[r2SCAN+rVV10] zinc-substituted bulk AlN in the graphite-like hexagonal phase (sheets held planar, 18.8% of cations substituted, compensated by removing 6.25% of the nitrogen), relaxed lattice parameters and positions (zero stress), one Al39Zn9N45 SQS, no configurational averaging (remark: not checked against measurements): energy relative to the wurtzite phase = 167.5 meV per formula unit
[r2SCAN+rVV10] zb-GaN:Mg,Hf with Mg on 12.5% and Hf on 12.5% of cation sites, relaxed lattice parameters and positions (zero stress), one Ga36Mg6Hf6N48 SQS, no configurational averaging (remark: not checked against measurements): energy relative to the wurtzite phase = 15.9 meV per formula unit
[r2SCAN+rVV10] AlN in the NaCl (B1) structure containing 12.5% magnesium and 12.5% tin on the metal sites, relaxed lattice parameters and positions (zero stress), one Al36Mg6Sn6N48 SQS, no configurational averaging (remark: this method missed its lab check): energy relative to the wurtzite phase = 287.6 meV per formula unit
[HSE06 on r2SCAN+rVV10 geometries] AlN:Ca,Ge (12.5 and 12.5 cat%, respectively), layered hexagonal structure with the layers fixed flat, relaxed lattice parameters and positions (zero stress), one Al36Ca6Ge6N48 SQS, no configurational averaging (remark: not checked against measurements): energy relative to the wurtzite phase = 271.7 meV per formula unit
[HSE06 on r2SCAN+rVV10 geometries] NaCl-type Ga0.75Sc0.25N with Y substituting 2.08% of the cations, relaxed lattice parameters and positions (zero stress), one Ga35Sc12YN48 SQS, no configurational averaging (remark: the same calculation in r2SCAN+rVV10 missed its lab check): energy relative to the wurtzite phase = 518.6 meV per formula unit
[LDA] rock salt GaN with Zn on 12.5% of the cation sites and Mo on 4.17% of the cation sites, stress-free, one quasi-random Ga40Zn6Mo2N48 cell (remark: the same calculation in r2SCAN+rVV10 missed its lab check): energy relative to the wurtzite phase = 725.4 meV per formula unit
[PBEsol] vacancy-compensated ZB Al0.83Sc0.17N (2.08% of cation sites and 2.08% of N sites vacant), relaxed lattice parameters and positions (zero stress), one Al39Sc8N47 SQS, no configurational averaging (remark: not checked against measurements): energy relative to the wurtzite phase = 84.4 meV per formula unit
[HSE06 on r2SCAN+rVV10 geometries] layered hexagonal (held flat) AlN with Ca on 33.3% of the cation sites and Ta on 16.7% of the cation sites, stress-free, one quasi-random Al24Ca16Ta8N48 cell (remark: not checked against measurements): energy relative to the wurtzite phase = 78.4 meV per formula unit